| crystal | symmetry | case | theory | result |
|---|---|---|---|---|
| Y2VCu3 | R-3m | using the Y2VIr3 cell parameters | HSE12s | near-Fermi-level density of states (DOS, window half-width ≈ 0.2 eV) 0.463 states/eV per atom; spin polarisation in the vicinity of the Fermi level -29.45 %; largest local spin magnetic moment μ_spin 2.831 μB |
| La2Cd4Zn2GaSn | C222 | - | DFT-r2SCAN | volume per atom 23.7 Å³/atom |
| NbBSe | R-3m | +1.5% uniaxial strain along [1-100], other dimensions held | rev-vdW-DF2 | near-Fermi-level density of states (DOS, window half-width ≈ 0.2 eV) 0.232 states/eV per atom |
| CaMgZn2Bi2N6 | P1 | - | DFT-PBEsol | vt (polycrystal) 2.522 km s⁻¹; Debye temperature from elastic constants 343.0 K |